Computed values

| Formula | Case | Method | Remark | E_seg,min (from a substitutional site in bulk CuAl₂, negative if bound) [eV] |
|---|---|---|---|---|
| Ta on the Al site at the (112)[11̄0] symmetric tilt grain boundary in θ-CuAl₂ | one segregated atom for every 0.83 nm² of boundary | RPBE | not checked against measurements | -0.46 |